Simulation summary

When rhombohedral LiNO3 (R-3c, No. 167) is calculated with HSE06+D3, the calculated band gap is 5.3 eV.